Computed values

Crystal; Symmetry; System; Functional; ¹⁴N principal hyperfine coupling constant (smallest in magnitude) [MHz]; Nitrogen-14 hyperfine interaction tensor eigenvalue with the middle absolute value [MHz]; Largest-magnitude principal component of the nitrogen-14 hyperfine interaction [MHz]; Core spin-polarisation contribution to the ¹⁴N Fermi contact term [MHz]
wurtzite AlN; P63mc; defect pair of a Si dopant on an Al site and the N vacancy (Si_Al–V_N), charge -1, spin 1/2, about Cs symmetry, nucleus: N with 4 Al at 1.86 to 1.93 Å, 3.52 Å from the atom with the most spin, mean of 2 alike; HSE; 23.9; 24.0; 31.0; -1.84
h-BN; -; defect pair of a C dopant on a N site and a Si dopant on a B site (C_N–Si_B), at the measured lattice, charge +1, spin 1/2, about Cs symmetry, nucleus: N with 3 B at 1.43 to 1.46 Å, 3.21 Å from the atom with the most spin, mean of 2 alike; HSE; 0.74; 0.79; 3.58; -0.80